Simulation summary

- (111) L12 MnNi3 surface [No. 221], 6.2 Å thick: RPBE (remark: doubtful: it includes the strain energy of another functional's geometry) surface energy σ 1.80 J m-2
- (100) In2AlSb3 surface [No. 119], 4.5 Å thick: DFT (PBEsol) surface energy σ 0.43 J m-2
- TiMoN2 [P-6m2], (11-20) surface, 4.3 Å film: DFT (PBE) surface energy σ 2.07 J m-2
- (11-20) ZrMoN2 surface [No. 187], 7.3 Å thick: PET-MAD-S 1.6 (machine-learned potential) surface energy σ 2.38 J m-2
- (11-20) Tl2VCS surface [No. 187], 6.9 Å thick: DFT (PBEsol) surface energy σ 0.30 J m-2
- (001) rutile-type SiO2 surface, 6.7 Å thick: MACE-MPA-0+D3(BJ) (machine-learned potential) surface energy σ 3.11 J m-2 [measured: SiO2 (phase not stated): mean surface energy 0.3 J/m²]
- KNa2AsO4 [I-42m], (100) surface, 8.6 Å film: DFT (PBEsol) surface energy σ 0.55 J m-2
- (010) Mg2ZnO3 surface [No. 71], 8.5 Å thick: PBEsol+D3(BJ) (remark: doubtful: it includes the strain energy of another functional's geometry) surface energy σ 1.63 J m-2